At the r2SCAN meta-GGA level, the MgHgSi2As4(101) surface (#82) (remark: may be polar) shows a specific surface energy of 0.8 J/m².
According to r2SCAN meta-GGA, the Mg8Hg16Cd7ZnS32(102) surface (#121) has a specific surface energy of 0.5 J/m².
According to r2SCAN meta-GGA, the Ga2SiSe(102) surface (#122) has a specific surface energy of 0.8 J/m².
According to r²SCAN+rVV10, the CsCl-type RuSi(110) surface has a specific surface energy of 2.0 J/m².